We ran DFT-LDA on the Si$_2$CGe(11$\bar{2}$0) surface (space group P3m1) (6.8 Å film) and found that its ionization energy is 4.79 eV.
When substitutional Zn on the Tl site in BiTl$_2$SbTe$_4$ (space group P$\bar{1}$) (1 in 8) is calculated with DFT (PBEsol), the unit-cell parameter a is 4.475 Å, the unit cell dimension b is 7.713 Å, the c is 8.070 Å, the average of the 6 shortest interatomic distances from the doping site is 3.136 Å and the ΔV$_{atom}$/V$_{atom}$ is -0.369 %.